Simulation summary

Formula; Case; Functional; Remark; Result
CH₃CH₂I* dissociating to C₂H₅* + I* on Ru(0001) at 1.9 chd/nm²; 1.59 nm² cell, chd: 1,3-cyclohexadiene; r2SCAN+rVV10//rev-vdW-DF2; "the same calculation in rev-vdW-DF2 missed its lab check on clean surfaces' barriers; any barrier to entering the layer is left out; further bonds break past the saddle"; energy of the transition state relative to the gas-phase reactant -1.10 eV
decomposition of surface-bound H₂O₂ to surface-bound OOH and H on Mo(110) with 2.7 coadsorbed CH₂CHCH₂ per nm²; surface cell area 1.12 nm²; r2SCAN+rVV10//rev-vdW-DF2; "the same calculation in rev-vdW-DF2 missed its lab check on clean surfaces' barriers; only an estimate, as no saddle converged; a reactant or product has no intact minimum"; energy of the transition state relative to the gas-phase reactant -0.50 eV
the reaction H2O2* → 2 OH* on Ir(111) precovered with 9.7 O per nm²; 1.03 nm² cell; RPBE//rev-vdW-DF2; "a structure isn't fully relaxed; the layer rearranges into a higher form than its reference, and a lower one may exist; the search may have missed a lower arrangement of the layer; any barrier to entering the layer is left out"; energy of the transition state relative to the gas-phase reactant 0.58 eV
reaction Co(EtCp)2* → Co(cyclo[C(CHCH3)CHCHCHCH])(EtCp)* + H* on Si-terminated CoSi2(111) precovered with 5.4 Cl per nm²; surface cell area 1.49 nm²; RPBE//rev-vdW-DF2; -; "energy of the transition state relative to the gas-phase reactant -0.08 eV; energy of the transition state less that on the clean surface, both relative to the gas -1.11 eV"
elementary step IrCl(CO)₃* → IrCl(CO)₂* + CO* on IrAl(110) (Al/Ir termination) precovered with 7.8 H per nm²; surface cell area 1.02 nm²; r2SCAN+rVV10//rev-vdW-DF2; "the same calculation in rev-vdW-DF2 missed its lab check on clean surfaces' barriers; the layer rearranges into a higher form than its reference, and a lower one may exist; further bonds break past the saddle"; "energy of the transition state relative to the gas-phase reactant -3.17 eV; energy of the transition state less that on the clean surface, both relative to the gas 0.17 eV"
Si₃H₈* dissociation to SiH₃SiH₂SiH₂* and H* on the Ni/Si-terminated NiSi(111) surface at a preadsorbed CH₂CHCH₂ coverage of 1.7 nm⁻²; surface cell area 1.16 nm²; RPBE//rev-vdW-DF2; "the saddle has no imaginary mode on a rigid slab; any barrier to entering the layer is left out; the saddle is mainly another motion than the bond's breaking"; energy of the transition state relative to the gas-phase reactant 0.55 eV
reaction NiCp(NO)* → Ni(NO)* + (Cp)* on Al/Ni-terminated NiAl(110) precovered with 22.4 Ni per nm²; surface cell area 0.94 nm²; r2SCAN+rVV10//rev-vdW-DF2; "the same calculation in rev-vdW-DF2 missed its lab check on clean surfaces' barriers; the surface itself rearranges; may include the slab's own magnetism; the layer rearranges into a higher form than its reference, and a lower one may exist; only an estimate, as no saddle converged"; energy of the transition state relative to the gas-phase reactant -3.25 eV
elementary step Al(CH₃)₂Cl* → Al(CH₃)Cl* + CH₃* on RhAl(110) (Al/Rh termination) precovered with 5.9 Cl per nm²; surface cell area 1.01 nm²; optB88-vdW//rev-vdW-DF2; "the same calculation in rev-vdW-DF2 missed its lab check on clean surfaces' barriers; the barrier may be too high, as the path starts above the reactants' lowest state; the layer rearranges into a higher form than its reference, and a lower one may exist"; "energy of the transition state relative to the gas-phase reactant -0.64 eV; energy of the transition state less that on the clean surface, both relative to the gas 0.91 eV"